| Crystal | Symmetry | Theory | Remark | Harmonic mean of the directional hole effective masses [m₀] |
|---|---|---|---|---|
| BeMg3S4 | I-42m | mTASK | - | 0.799 |
| CS$_{2}$ | P4$_{2}$/mnm, no. 136 | mBEEF | doubtful | 1.268 |